| Formula | Case | Functional | Remark | Log10 of the uptake rate on W(110) over that on Si3N4 (150 °C) | Log10 of the uptake rate on W(110) over that on Si3N4 (250 °C) | Log10 of the uptake rate on W(110) over that on Si3N4 (350 °C) |
|---|---|---|---|---|---|---|
| bare W(110) versus amorphous Si3N4 with 4.3 NH2 and 4.3 NH per nm² | initial uptake of trichloro(cyclopentadienyl)hafnium after the inhibitor aniline (100 Pa; a layer with a one-molecule gap in each cell wherever it stays), precursor pressure of 10 Pa | transition-state theory on optB88-vdW//r²SCAN+rVV10 (no better than guessing on published processes) | r2SCAN+rVV10 missed its lab check on sticking probabilities; first steps on ideal surfaces, not a film's selectivity; one patch of a glass that a learned potential made; the slab has a lower form; this approach missed its lab check on selectivity; uptake on W(110) may be too high | 0.4 | 1.5 | 2.4 |